Simulation summary

- Si(111) terminated with one H per outermost Si atom, etch step Cl2(g) → Cl (on a further Si) + Cl (on its neighbour Si), with the surface's Si-Si and Si-Si and Si-H parted (the first reaction of Cl2 near the Si-Si back bond of (*Si)3SiH), 1.15 nm² cell: transition-state theory on HSE06-D3(BJ)//r2SCAN+rVV10 (remark: r2SCAN+rVV10 missed its lab check on barriers; another bond may react more easily; its electronic state is in doubt) log10 of the rate per empty site in s⁻¹ for gas-phase reactant at 1 Torr crossing the barrier at 25 °C -8.6, log10 of the rate per empty site in s⁻¹ for gas-phase reactant at 1 Torr crossing the barrier at 250 °C -3.9, log10 of the rate per empty site in s⁻¹ for gas-phase reactant at 1 Torr crossing the barrier at 600 °C -1.2, lg(k/s⁻¹) at 25 °C, reactant already adsorbed -2.1, lg(k/s⁻¹) at 250 °C, reactant already adsorbed 4.0
- adsorbate-free Cu(110), etch step CH3Cl(g) → CH3 (on 2 Cu) + Cl (on 2 Cu) (CH3Cl breaking its C-Cl bond), 1.08 nm² cell: transition-state theory on RPBE//r2SCAN+rVV10 (remark: not checked against measurements; a structure isn't fully relaxed) log10 of the rate per empty site in s⁻¹ for gas-phase reactant at 1 Torr crossing the barrier at 25 °C -15.1, log10 of the rate per empty site in s⁻¹ for gas-phase reactant at 1 Torr crossing the barrier at 250 °C -7.5, log10 of the rate per empty site in s⁻¹ for gas-phase reactant at 1 Torr crossing the barrier at 600 °C -3.2
- (001)-oriented silicon substrate with a clean 2×1 germanium cap three atomic layers thick, reaction SiH2Cl2(g) → SiHCl2* + H* (dissociative adsorption) at the two atoms of one dimer (bare Ge and bare Ge), 2.36 nm² cell: transition-state theory on r2SCAN+rVV10 (remark: this method missed its lab check on barriers) base-10 logarithm of the per-site rate (s⁻¹, per free site) of barrier crossing from the gas at 1 Torr and 400 °C -0.3, base-10 logarithm of the per-site rate (s⁻¹, per free site) of barrier crossing from the gas at 1 Torr and 600 °C 0.1, base-10 logarithm of the per-site rate (s⁻¹, per free site) of barrier crossing from the gas at 1 Torr and 800 °C 0.4, base-10 logarithm of the per-site rate (s⁻¹, per free site) of barrier crossing from the gas at 1 Torr and 1000 °C 0.6, common logarithm of the rate constant in s⁻¹ for the adsorbed reactant to cross the barrier at 400 °C 7.9, common logarithm of the rate constant in s⁻¹ for the adsorbed reactant to cross the barrier at 600 °C 8.8
- amorphous SiO$_{2}$ slab terminated with OH at an areal density of 4.1 nm⁻², etch step (*O)3Si(OH) + HCOOH(g) → (*O)2Si(OCHO)(OH) + *OH (HCOOH breaking the Si-O back bond), at the Si that starts bonded to O at 1.59, O at 1.62, O at 1.64 and O at 1.65 Å, whose 1.62 Å bond breaks, 1.45 nm² cell: transition-state theory on HSE06-D3(BJ)//r2SCAN+rVV10 with a ωB97M-V cluster correction (remark: r2SCAN+rVV10 missed its lab check on barriers; one patch of a glass that a learned potential made; one site of one small amorphous model; the saddle may be that of another motion; the surface is metastable, as it has a lower form) log10 reaction rate (s⁻¹ per free site, from gas, 1 Torr, 250 °C) -4.7, log10 reaction rate (s⁻¹ per free site, from gas, 1 Torr, 600 °C) -2.2, log10 of the rate constant in s⁻¹ for passage from the adsorbed state through the TS at 25 °C -11.5, log10 of the rate constant in s⁻¹ for passage from the adsorbed state through the TS at 250 °C -1.3, log10 of the rate constant in s⁻¹ for passage from the adsorbed state through the TS at 600 °C 4.2
- β-Si3N4(0001) with 6.0 NH2 and 6.0 NH per nm², reaction N-AlMe2* + NH3 → N-AlMe(NH2)* + CH4 (co-reactant's ligand exchange; following N-H* + AlMe3 → N-AlMe2* + CH4; the grafted Al is bonded to one N and two NH2 of the surface), 1.50 nm² cell: transition-state theory on HSE06-D3(BJ)//r2SCAN+rVV10 (remark: r2SCAN+rVV10 missed its lab check on barriers) base-10 logarithm of the per-site rate (s⁻¹, per free site) of barrier crossing from the gas at 1 Torr and 100 °C -14.8, base-10 logarithm of the per-site rate (s⁻¹, per free site) of barrier crossing from the gas at 1 Torr and 200 °C -11.2, base-10 logarithm of the per-site rate (s⁻¹, per free site) of barrier crossing from the gas at 1 Torr and 300 °C -8.9, base-10 logarithm of the per-site rate (s⁻¹, per free site) of barrier crossing from the gas at 1 Torr and 400 °C -7.2, common logarithm of the rate constant in s⁻¹ for the adsorbed reactant to cross the barrier at 100 °C -9.5, common logarithm of the rate constant in s⁻¹ for the adsorbed reactant to cross the barrier at 200 °C -4.9
- clean GaN (11$\bar{2}$0), reaction NH3(g) → NH2* + H* (dissociative adsorption; NH2 goes to the Ga atom and H to the N atom) at two bonded surface atoms (bare Ga and bare N), 1.14 nm² cell: transition-state theory on r2SCAN+rVV10 (remark: this method missed its lab check on barriers) base-10 logarithm of the per-site rate (s⁻¹, per free site) of barrier crossing from the gas at 1 Torr and 700 °C 4.4, base-10 logarithm of the per-site rate (s⁻¹, per free site) of barrier crossing from the gas at 1 Torr and 900 °C 4.2, base-10 logarithm of the per-site rate (s⁻¹, per free site) of barrier crossing from the gas at 1 Torr and 1100 °C 4.0, common logarithm of the rate constant in s⁻¹ for the adsorbed reactant to cross the barrier at 700 °C 6.8, common logarithm of the rate constant in s⁻¹ for the adsorbed reactant to cross the barrier at 900 °C 8.0, common logarithm of the rate constant in s⁻¹ for the adsorbed reactant to cross the barrier at 1100 °C 8.8
- clean Ge(001)-2×1, reaction GeH4(g) → GeH3* + H* (dissociative adsorption) at neighbouring atoms of two dimers in one row (bare Ge and bare Ge), 2.56 nm² cell: transition-state theory on HSE06-D3(BJ)//r2SCAN+rVV10 (remark: r2SCAN+rVV10 missed its lab check on barriers) base-10 logarithm of the per-site rate (s⁻¹, per free site) of barrier crossing from the gas at 1 Torr and 300 °C 0.5, base-10 logarithm of the per-site rate (s⁻¹, per free site) of barrier crossing from the gas at 1 Torr and 400 °C 0.9, base-10 logarithm of the per-site rate (s⁻¹, per free site) of barrier crossing from the gas at 1 Torr and 500 °C 1.2, common logarithm of the rate constant in s⁻¹ for the adsorbed reactant to cross the barrier at 300 °C 6.1, common logarithm of the rate constant in s⁻¹ for the adsorbed reactant to cross the barrier at 400 °C 7.0, common logarithm of the rate constant in s⁻¹ for the adsorbed reactant to cross the barrier at 500 °C 7.7
- bare (111)B face of GaAs reconstructed with 2×2 periodicity, reaction AsH3(g) → AsH2* + H* (dissociative adsorption) at two atoms of one trimer (bare As and bare As), 1.66 nm² cell: transition-state theory on RPBE//r2SCAN+rVV10 (remark: r2SCAN+rVV10 missed its lab check on barriers) base-10 logarithm of the per-site rate (s⁻¹, per free site) of barrier crossing from the gas at 1 Torr and 400 °C -13.4, base-10 logarithm of the per-site rate (s⁻¹, per free site) of barrier crossing from the gas at 1 Torr and 550 °C -10.3, base-10 logarithm of the per-site rate (s⁻¹, per free site) of barrier crossing from the gas at 1 Torr and 700 °C -8.2
- clean Si(001)-2x1, one subsurface C just under the site, reaction SiH3CH3(g) → SiH2CH3* + H* (dissociative adsorption) at the two atoms of one dimer (bare Si and bare Si), 2.36 nm² cell: transition-state theory on rev-vdW-DF2//r2SCAN+rVV10 (remark: r2SCAN+rVV10 missed its lab check on barriers) base-10 logarithm of the per-site rate (s⁻¹, per free site) of barrier crossing from the gas at 1 Torr and 400 °C 2.7, base-10 logarithm of the per-site rate (s⁻¹, per free site) of barrier crossing from the gas at 1 Torr and 600 °C 2.5, base-10 logarithm of the per-site rate (s⁻¹, per free site) of barrier crossing from the gas at 1 Torr and 800 °C 2.5, base-10 logarithm of the per-site rate (s⁻¹, per free site) of barrier crossing from the gas at 1 Torr and 1000 °C 2.5, common logarithm of the rate constant in s⁻¹ for the adsorbed reactant to cross the barrier at 400 °C 9.1, common logarithm of the rate constant in s⁻¹ for the adsorbed reactant to cross the barrier at 600 °C 9.8
- monoclinic HfO$_{2}$($\bar{1}$11) with hydroxyl coverages of 2.3 OH/nm² (terminal) and 2.3 OH/nm² (bridging), reaction O-MoCl4* + H2O → O-MoCl3(OH)* + HCl (co-reactant's ligand exchange; following O-H* + MoCl5 → O-MoCl4* + HCl; the grafted Mo is bonded to two O of the surface), 1.31 nm² cell: transition-state theory on HSE06-D3(BJ)//r2SCAN+rVV10 (remark: r2SCAN+rVV10 missed its lab check on barriers; a higher saddle may lie on the way; the barrier may be largely the molecule's release from another site) base-10 logarithm of the per-site rate (s⁻¹, per free site) of barrier crossing from the gas at 1 Torr and 400 °C -3.8, common logarithm of the rate constant in s⁻¹ for the adsorbed reactant to cross the barrier at 100 °C -15.1, common logarithm of the rate constant in s⁻¹ for the adsorbed reactant to cross the barrier at 200 °C -9.1, common logarithm of the rate constant in s⁻¹ for the adsorbed reactant to cross the barrier at 300 °C -5.2, common logarithm of the rate constant in s⁻¹ for the adsorbed reactant to cross the barrier at 400 °C -2.5
- clean In$_{0.5}$Ga$_{0.5}$P (110), reaction AsH3(g) → AsH2* + H* (dissociative adsorption; AsH2 goes to the Ga atom and H to the P atom) at two bonded surface atoms (bare Ga and bare P), 1.36 nm² cell: transition-state theory on rev-vdW-DF2//r2SCAN+rVV10 (remark: r2SCAN+rVV10 missed its lab check on barriers; one random arrangement of the alloy) base-10 logarithm of the per-site rate (s⁻¹, per free site) of barrier crossing from the gas at 1 Torr and 400 °C -1.0, base-10 logarithm of the per-site rate (s⁻¹, per free site) of barrier crossing from the gas at 1 Torr and 550 °C -0.3, base-10 logarithm of the per-site rate (s⁻¹, per free site) of barrier crossing from the gas at 1 Torr and 700 °C 0.2, common logarithm of the rate constant in s⁻¹ for the adsorbed reactant to cross the barrier at 400 °C 5.6, common logarithm of the rate constant in s⁻¹ for the adsorbed reactant to cross the barrier at 550 °C 6.9, common logarithm of the rate constant in s⁻¹ for the adsorbed reactant to cross the barrier at 700 °C 7.8